compound; system; theory; remark; result
reaction Rh(EtCp)* → Rh* + (EtCp)* on Rh(100); -; rev-vdW-DF2; "this method missed its lab check; DFT didn't follow the whole path"; activation barrier from the adsorbed reactant 1.01 eV
elementary step cyclo[C(CHCH₂)CHCHCHCH]* → cyclo[C(CHCH)CHCHCHCH]* + H* on the Al/Ru-terminated RuAl(110) surface; -; rev-vdW-DF2; this method missed its lab check; activation barrier from the adsorbed reactant 0.23 eV
reaction SiHCl₃* → SiCl₃* + H* on Si-terminated CoSi₂(111) precovered with 3.6 CO per nm²; 1.12 nm² surface supercell; r2SCAN+rVV10//rev-vdW-DF2; the same calculation in rev-vdW-DF2 missed its lab check on clean surfaces' barriers; "activation barrier from the adsorbed reactant 0.93 eV; energy of the transition state relative to the gas-phase reactant 0.44 eV; energy of the transition state less that on the clean surface, both relative to the gas 0.30 eV"
the reaction Ir(MeCp)(cod)* → Ir(MeCp)* + cod* on Ir(111) precovered with 5.0 O per nm²; 1.61 nm² cell, cod: 1,5-cyclooctadiene; r2SCAN+rVV10//rev-vdW-DF2; "the same calculation in rev-vdW-DF2 missed its lab check on clean surfaces' barriers; the barrier may be too high, as the path starts above the reactants' lowest state; DFT didn't follow the whole path"; "activation barrier from the adsorbed reactant 2.09 eV; energy of the transition state relative to the gas-phase reactant 0.24 eV"
reaction W((CH3)3CN)2(N(CH3)2)2* → W((CH3)3CN)(N(CH3)2)2* + (CH3)3CN* on Si-terminated tetragonal WSi2(112); -; rev-vdW-DF2; this method missed its lab check; "activation barrier from the adsorbed reactant 2.02 eV; energy of the transition state relative to the gas-phase reactant -1.09 eV"
elementary step Si(CH₃)₂(CHCH₂)* → Si(CH₃)(CHCH₂)* + CH₃* over Al/Cu-terminated CuAl₂(101) (θ phase); -; r2SCAN+rVV10//rev-vdW-DF2; the same calculation in rev-vdW-DF2 missed its lab check; activation barrier from the adsorbed reactant 0.95 eV
reaction Ti(CH3)2Cp2* → Ti(cyclo[CCHCHCHCH])(CH3)2(Cp)* + H* on Si-terminated C54-TiSi2(111) precovered with 7.7 CH3 per nm²; 1.82 nm² surface supercell; r2SCAN+rVV10//rev-vdW-DF2; "the same calculation in rev-vdW-DF2 missed its lab check on clean surfaces' barriers; the surface itself rearranges"; "activation barrier from the adsorbed reactant 2.69 eV; energy of the transition state relative to the gas-phase reactant 2.06 eV"
the reaction tmm* → CH2C(CH)CH2* + H* on Al-terminated NiAl(100); tmm: trimethylenemethane; rev-vdW-DF2; this method missed its lab check; activation barrier from the adsorbed reactant 1.51 eV
Cl transfer from adsorbed SiClF₂ to the Mo/Si-terminated tetragonal MoSi₂(110) surface to give SiF₂* and Cl*; -; RPBE//rev-vdW-DF2; -; activation barrier from the adsorbed reactant 0.06 eV
reaction Al(C₂H₅)₃* → Al(C₂H₅)₂* + C₂H₅* on Al/Co-terminated CoAl(110) precovered with 4.4 Cl per nm²; 0.91 nm² surface supercell; RPBE//rev-vdW-DF2; "the layer rearranges into a higher form than its reference, and a lower one may exist; an adsorbed state may be short-lived; it may split as it lands; the saddle has no imaginary mode on a rigid slab; the reactant is unbound in this method, so this means little"; activation barrier from the adsorbed reactant 0.24 eV
bond scission in SiCl₂F₂* yielding SiCl₂F* + F* on Si-terminated HfSi(210) (axes chosen so that b < c < a); -; r2SCAN+rVV10//rev-vdW-DF2; "the same calculation in rev-vdW-DF2 missed its lab check; DFT didn't follow the whole path"; "activation barrier from the adsorbed reactant 0.33 eV; energy of the transition state relative to the gas-phase reactant -0.28 eV"
reaction AlH₂(acac)* → AlH(acac)* + H* on Co(0001); acac: acetylacetonate; rev-vdW-DF2; this method missed its lab check; "activation barrier from the adsorbed reactant 0.02 eV; energy of the transition state relative to the gas-phase reactant -1.91 eV"
the reaction Ti(N(CH3)2)2Cl2* → Ti(N(CH3)2)2Cl* + Cl* on Al-terminated Al3Ti(110) precovered with 5.0 C2H5 per nm²; 1.4 nm² cell; rev-vdW-DF2; "this method missed its lab check on clean surfaces' barriers; only an estimate, as no saddle converged"; "activation barrier from the adsorbed reactant 0.94 eV; energy of the transition state relative to the gas-phase reactant 0.42 eV"
reaction Cu(cod)* → Cu* + cod* on Al/Cu-terminated η2-CuAl(001) (axes b < c < a); cod: 1,5-cyclooctadiene; optB88-vdW//rev-vdW-DF2; the same calculation in rev-vdW-DF2 missed its lab check; activation barrier from the adsorbed reactant 0.70 eV
reaction NiCp(NO)* → Ni(NO)* + (Cp)* on Ni/Si-terminated NiSi(111) precovered with 1.9 (Cp) per nm²; 1.54 nm² surface supercell; RPBE//rev-vdW-DF2; "the surface itself rearranges; only an estimate, as no saddle converged"; "activation barrier from the adsorbed reactant 1.48 eV; energy of the transition state relative to the gas-phase reactant 0.47 eV"
reaction Al(N(CH3)2)2(Me-amd)* → Al(N(CH3)2)(Me-amd)* + N(CH3)2* on Al-terminated Ni2Al3(10-11); Me-amd: N,N'-dimethylacetamidinate; r2SCAN+rVV10//rev-vdW-DF2; "the same calculation in rev-vdW-DF2 missed its lab check; the barrier may be far too high, as the path may not begin at the reactant's lowest pose"; "activation barrier from the adsorbed reactant 0.92 eV; energy of the transition state relative to the gas-phase reactant -2.50 eV"
CH₃ loss from Si(CH₃)₂(OC(CH₃)(CHC(CH₃)(O)))* to give Si(CH₃)(OC(CH₃)(CHC(CH₃)(O)))* and CH₃* on Cu(111); -; r2SCAN+rVV10//rev-vdW-DF2; the same calculation in rev-vdW-DF2 missed its lab check; activation barrier from the adsorbed reactant 1.17 eV
dissociation of adsorbed cyclo[CH(SiI₂)CHCHCHCH] into adsorbed Cp and adsorbed SiI₂ on Sc/Si-terminated ScSi(010), with axes c < a < b; -; r2SCAN+rVV10//rev-vdW-DF2; "the same calculation in rev-vdW-DF2 missed its lab check; a reactant or product has no intact minimum; further bonds break past the saddle"; activation barrier from the adsorbed reactant 0.48 eV
the reaction MoHF5* → MoF5* + H* on Mo(110); -; RPBE//rev-vdW-DF2; the saddle is mainly another motion than the bond's breaking; activation barrier from the adsorbed reactant 0.47 eV
reaction Ru(cymene)(tmm)* → Ru(cymene)* + tmm* on Ru(0001) precovered with 7.5 NH per nm²; 1.59 nm² cell, cymene: p-cymene, tmm: trimethylenemethane; r2SCAN+rVV10//rev-vdW-DF2; "the same calculation in rev-vdW-DF2 missed its lab check on clean surfaces' barriers; the layer has a lower arrangement that the search missed; the layer rearranges into a lower form than its reference; only an estimate, as no saddle converged"; "activation barrier from the adsorbed reactant 2.51 eV; energy of the transition state relative to the gas-phase reactant 1.33 eV"
reaction Zr(CH3O)* → Zr* + CH3O* on Al-terminated D023-ZrAl3(110); -; r2SCAN+rVV10//rev-vdW-DF2; the same calculation in rev-vdW-DF2 missed its lab check; activation barrier from the adsorbed reactant 1.48 eV
the reaction SiHCl3* → SiCl3* + H* on Si/Ti-terminated Ti5Si3(0001); -; rev-vdW-DF2; "this method missed its lab check; the program warned about an electronic state; it probably has a faster way to split"; "activation barrier from the adsorbed reactant 0.30 eV; energy of the transition state relative to the gas-phase reactant -2.32 eV"
Ni(CH₂CHCH₂)₂(a) → Ni(CH₂CHCH₂)(a) + CH₂CHCH₂(a) on Si-terminated NiSi₂(111) with 5.2 adsorbed CH₂CHCH₂ per nm²; 1.15 nm² surface supercell; rev-vdW-DF2; "this method missed its lab check on clean surfaces' barriers; the surface itself rearranges; it may split as it lands; the layer has a lower arrangement that the search missed; the layer rearranges into a higher form than its reference, and a lower one may exist; the search may have missed a lower arrangement of the layer"; activation barrier from the adsorbed reactant 0.78 eV
the reaction MoO2Br2* → MoO2Br* + Br* on Si-terminated Mo3Si(110) precovered with 5.9 I per nm²; 1.35 nm² cell; rev-vdW-DF2; "this method missed its lab check on clean surfaces' barriers; the layer rearranges into a higher form than its reference, and a lower one may exist; the barrier may be far too high, as the path may not begin at the reactant's lowest pose; only an estimate, as no saddle converged"; activation barrier from the adsorbed reactant 0.38 eV
reaction Sc(Me-amd)Cp2* → Sc(CH3NC(CH3)NCH2)Cp2* + H* on Al/Sc-terminated Al3Sc(111) precovered with 6.9 CH3 per nm²; 2.03 nm² cell, Me-amd: N,N'-dimethylacetamidinate; optB88-vdW//rev-vdW-DF2; the same calculation in rev-vdW-DF2 missed its lab check on clean surfaces' barriers; "activation barrier from the adsorbed reactant 1.78 eV; energy of the transition state relative to the gas-phase reactant 0.84 eV"
reaction CpH* → cyclo[CCH2CHCHCH]* + H* on Hf/N-terminated HfN(100); -; rev-vdW-DF2; this method missed its lab check; "activation barrier from the adsorbed reactant 1.67 eV; energy of the transition state relative to the gas-phase reactant -0.06 eV"
elementary step CHCHCHCHCCH* + * → CHCCHCHCCH* + H* on W(110); -; r2SCAN+rVV10//rev-vdW-DF2; the same calculation in rev-vdW-DF2 missed its lab check; activation barrier from the adsorbed reactant 0.48 eV
surface decomposition of SiBrCH3* to SiCH3* + Br* on the Si termination of Mo5Si3(110); -; optB88-vdW//rev-vdW-DF2; the same calculation in rev-vdW-DF2 missed its lab check; activation barrier from the adsorbed reactant 0.52 eV
IrCl(CO)₃* → Ir(CO)₃* + Cl* on Si-terminated IrSi(011) (b < a < c) with 10.2 H nm⁻² preadsorbed; 1.57 nm² surface supercell; r2SCAN+rVV10//rev-vdW-DF2; "the same calculation in rev-vdW-DF2 missed its lab check on clean surfaces' barriers; the layer rearranges into a higher form than its reference, and a lower one may exist"; "activation barrier from the adsorbed reactant 0.46 eV; energy of the transition state less that on the clean surface, both relative to the gas 1.14 eV"